DFT results

compound  space group  case  method  calculated smallest direct gap [eV]
GeSi2  P-3m1  +3% biaxial strain in the (0001) plane, other dimensions held  GW (G0W0 from LDA)  0.918
SiGe5N8  Cc  -  vdW-DF-cx  2.910
yttrium scandium aluminum oxide YScAl₂O₆  R3̄  -  DD-RSH-CAM  8.422
tetragonal potassium azide  -  -  HSE06  5.513
MoTl₂O₂S₂  C2/c  -  HSE06  3.064
In₃AuAs₂Te₂  P4̄m2  P = 6 GPa  HISS  0.603
Lu₂C₃N₆  R3̄c  +0.8% axial strain in the [11̄00] direction  RS-DDH  6.423
potassium lithium titanium selenide K₂Li₂TiSe₄  C222  [100]–[001] shear strain: +2.25%  B3LYP  3.078